First-principles data

| Compound | Theory | Result |
|---|---|---|
| Al for Ge in plane 1 (site 2, with 3 Ti, 2 Ge and 1 Si as neighbours) at a contact of amorphous Ti0.50(Si,Ge)0.50 on Si0.5Ge0.5, sample 10 | r²SCAN (our DFT code, unrelaxed, cells: 4, k points: 2) | segregation energy from the bulk -0.17 eV; shift of the electron barrier 0.120 eV |
| P for Si in plane 2 (site 3, with 1 Ti, 2 Ge and 2 Si as neighbours) at a contact of amorphous Ti0.62(Si,Ge)0.38 on Si0.5Ge0.5, sample 2 | r²SCAN (VASP, relaxed, k points: 4) | segregation energy from the bulk -0.61 eV; shift of the electron barrier -0.180 eV; volume added by the dopant 6.74 Å³ |
| S impurity occupying Si site 1 in layer 1 of an amorphous Ti$_{0.50}$(Si,Ge)0.50 contact to Si$_{0.5}$Ge$_{0.5}$ (2 Ge and 2 Si neighbors, wide sample 1) | HSE06 with spin–orbit coupling | segregation energy from the bulk -2.39 eV; shift of the electron barrier -0.108 eV |
| Se-doped a-Ti$_{0.33}$(Si,Ge)0.67/Si$_{0.5}$Ge$_{0.5}$ contact (sample 2, dopant on Ge site 3 in plane 1, next to 1 Ti, 2 Ge and 1 Si) | HSE06 with spin–orbit coupling | segregation energy from the bulk -1.63 eV; shift of the electron barrier -0.682 eV |
| B-doped a-Hf$_{0.50}$Si$_{0.50}$/Si contact sample 3 (dopant on Si site 4, layer 2, coordination: 2 Hf + 4 Si) | r²SCAN (VASP, unrelaxed, k points: 4, spin orbit: False) | segregation energy from the bulk -1.18 eV; shift of the electron barrier 0.138 eV |
| silicon contacted by amorphous Mo$_{0.33}$Si$_{0.67}$ (sample 2) with Sn in place of Si at site 1 of plane 3 (4 neighboring Si atoms) | r²SCAN (VASP, unrelaxed, k points: 2, spin orbit: False) | segregation energy from the bulk 0.13 eV; shift of the electron barrier -0.006 eV |
| Sn for Si in plane 1 (site 1, with 3 Ti, 2 Ge and 1 Si as neighbours) at a contact of amorphous Ti0.62(Si,Ge)0.38 on Si0.5Ge0.5, sample 3 | HSE06 with spin–orbit coupling | segregation energy from the bulk -0.31 eV; shift of the electron barrier -0.114 eV |
| sample 1 of the Si/amorphous Ti$_{0.62}$Si$_{0.38}$ junction with Si replaced by C at site 7 of the film (neighbour shell of 7 Ti and 2 Si) | r²SCAN (our DFT code, on VASP's structure) | segregation energy from the bulk -0.01 eV; shift of the electron barrier -0.108 eV |
| Al-doped a-Ti$_{0.50}$Si$_{0.50}$/Si contact sample 23 (dopant on Si site 1, layer 1, coordination: 1 Ti + 4 Si) | HSE06 with spin–orbit coupling | segregation energy from the bulk -1.20 eV; shift of the electron barrier 0.121 eV |
| P for Si in plane 1 (site 5, with 1 Ti and 4 Si as neighbours) at a contact of amorphous Ti0.50Si0.50 on Si, wide sample 6 | HSE06 (VASP, unrelaxed) | segregation energy from the bulk -0.48 eV; shift of the electron barrier -0.118 eV |
| B for Si in plane 5 (site 1, with 4 Si as neighbours) at a contact of amorphous Ti0.50Si0.50 on Si, sample 26 | HSE06 with spin–orbit coupling | segregation energy from the bulk -0.86 eV; shift of the electron barrier 0.956 eV |
| sample 2 of the Si/amorphous Ti$_{0.50}$Si$_{0.50}$ junction with Si replaced by Ga at site 5 of the film (neighbour shell of 6 Ti and 3 Si) | HSE06 (VASP, unrelaxed, k points: 2) | segregation energy from the bulk -0.55 eV; shift of the electron barrier 0.002 eV |
| Sb-doped a-Ti$_{0.50}$Si$_{0.50}$/Si contact sample 10 (dopant on Si site 2, layer 1, coordination: 2 Ti + 2 Si) | HSE06 with spin–orbit coupling | segregation energy from the bulk -1.40 eV; shift of the electron barrier -0.110 eV |
| Sb for Si in the film (site 22, with 7 Ti, 1 Ge and 1 Si as neighbours) at a contact of amorphous Ti0.50(Si,Ge)0.50 on Si0.5Ge0.5, wide sample 4 | r²SCAN (our DFT code, on VASP's structure) | segregation energy from the bulk -0.81 eV; shift of the electron barrier -0.008 eV |
| silicon contacted by amorphous Ti$_{0.33}$Si$_{0.67}$ (sample 4) with Sn in place of Si at site 2 of plane 2 (4 neighboring Si atoms) | HSE06 (VASP, unrelaxed, spin orbit: False) | segregation energy from the bulk -0.04 eV; shift of the electron barrier -0.011 eV |
| In-doped a-Ti$_{0.50}$(Si,Ge)0.50/Si$_{0.5}$Ge$_{0.5}$ contact (sample 4, dopant on Ge site 3 in plane 4, with 1 Ge and 3 Si neighbors) | HSE06 with spin–orbit coupling | segregation energy from the bulk -0.43 eV; shift of the electron barrier 0.528 eV |
| a-Ti$_{0.50}$(Si,Ge)0.50/Si$_{0.5}$Ge$_{0.5}$ junction (sample 7) with one Ge atom of the amorphous film (site 3, next to 1 Ti and 3 Si) replaced by As | r²SCAN (VASP, unrelaxed, k points: 4) | segregation energy from the bulk -0.95 eV; shift of the electron barrier -0.108 eV |
| silicon contacted by amorphous Co$_{0.50}$Si$_{0.50}$ (sample 2) with P in place of Si at site 2 of plane 4 (4 neighboring Si atoms) | HSE06 with spin–orbit coupling | segregation energy from the bulk -0.71 eV; shift of the electron barrier -1.05 eV |
| silicon contacted by amorphous Ti$_{0.50}$Si$_{0.50}$ (sample 26) with As in place of Si at site 4 of plane 3 (4 neighboring Si atoms) | r²SCAN (our DFT code, unrelaxed, k points: 2) | segregation energy from the bulk -0.15 eV; shift of the electron barrier -0.228 eV |
| selenium atom replacing silicon at film site 1, with 2 titanium and 2 silicon neighbours, in wide sample 9 of an amorphous Ti$_{0.50}$Si$_{0.50}$ contact to silicon | HSE06 with spin–orbit coupling | segregation energy from the bulk -2.09 eV; shift of the electron barrier -0.126 eV |
| substitutional P on Si site 1 (4 Si neighbors) in layer 4 of the a-Ni$_{0.50}$(Si,Ge)0.50/Si$_{0.5}$Ge$_{0.5}$ contact (sample 3) | r²SCAN (our DFT code, unrelaxed, k points: 2) | segregation energy from the bulk -0.48 eV; shift of the electron barrier -0.550 eV |
| germanium contacted by amorphous Ti$_{0.50}$Ge$_{0.50}$ (sample 1) with B in place of Ge at site 2 of plane 2 (4 neighboring Ge atoms) | r²SCAN (our DFT code, on VASP's structure, k points: 4) | segregation energy from the bulk 0.2 eV; shift of the electron barrier 0.195 eV |
| amorphous Mo$_{0.33}$Si$_{0.67}$ contact on Si (sample 3) with Al at void site 2 of the film, next to 1 Mo and 5 Si atoms | HSE06 with spin–orbit coupling | segregation energy from the bulk -1.23 eV; shift of the electron barrier -0.039 eV |
| Ga for Si in plane 2 (site 1, with 1 Ge and 3 Si as neighbours) at a contact of amorphous Ti0.33(Si,Ge)0.67 on Si0.5Ge0.5, sample 4 | HSE06 with spin–orbit coupling | segregation energy from the bulk -0.97 eV; shift of the electron barrier 0.254 eV |
| Ga for Si in plane 2 (site 2, with 2 Ge and 2 Si as neighbours) at a contact of amorphous Ni0.50(Si,Ge)0.50 on Si0.5Ge0.5, sample 1 | HSE06 with spin–orbit coupling | segregation energy from the bulk -0.58 eV; shift of the electron barrier 0.310 eV |
| P-doped a-Ti$_{0.50}$Ge$_{0.50}$/Ge contact sample 1 (dopant on Ge site 3, layer 1, coordination: 2 Ti + 3 Ge) | HSE06 with spin–orbit coupling | segregation energy from the bulk -0.99 eV; shift of the electron barrier -0.168 eV |
| Ge-site C impurity in an a-Ti$_{0.50}$(Si,Ge)0.50 film contacting Si$_{0.5}$Ge$_{0.5}$ (site 1 of sample 13, coordination shell of 5 Ti and 1 Ge) | HSE06 with spin–orbit coupling | segregation energy from the bulk -0.6 eV; shift of the electron barrier 0.206 eV |
| As in a void of the film (site 2, with 1 Ni and 6 Si as neighbours) at a contact of amorphous Ni0.50Si0.50 on Si, sample 3 | HSE06 with spin–orbit coupling | segregation energy from the bulk 0.39 eV; shift of the electron barrier -0.311 eV |
| sample 3 of the Ge/amorphous Ni$_{0.50}$Ge$_{0.50}$ junction with Ge replaced by S at site 2 of the film (neighbour shell of 2 Ni and 3 Ge) | HSE06 with spin–orbit coupling | segregation energy from the bulk -2.16 eV; shift of the electron barrier -0.154 eV |
| silicon contacted by amorphous Ti$_{0.50}$Si$_{0.50}$ (sample 11) with In in place of Si at site 1 of plane 4 (4 neighboring Si atoms) | r²SCAN (VASP, relaxed) | segregation energy from the bulk -0.77 eV; shift of the electron barrier 0.400 eV; volume added by the dopant 7.23 Å³ |
| Sn for Ge in plane 1 (site 3, with 1 Ni, 1 Ge and 2 Si as neighbours) at a contact of amorphous Ni0.50(Si,Ge)0.50 on Si0.5Ge0.5, sample 2 | r²SCAN (VASP, unrelaxed, k points: 2, spin orbit: False) | segregation energy from the bulk -0.25 eV; shift of the electron barrier 0.005 eV |